1. MgZn3O4 in Pm, No. 6: rigid-ion Morse (force field) total-energy difference E − E(ordered Cc) -0.036 meV/atom